DFT results

W2MoS4Se2 [No. 8] | GGA-PBE | calculated smallest direct gap: 1.439 eV
GeO2, film with its surfaces parallel to the (001) planes, film thickness ~7 Å | HSE06@PBE | calculated smallest direct gap: 2.269 eV
LaTaO4 (lanthanum tantalum oxide) [No. 13], (010)-oriented surface, 5.7-Å-thick slab | GGA-PBEsol | calculated smallest direct gap: 4.318 eV
B2O3 [No. 167], ultrathin sheet, 3 ML | r²SCAN | calculated smallest direct gap: 6.096 eV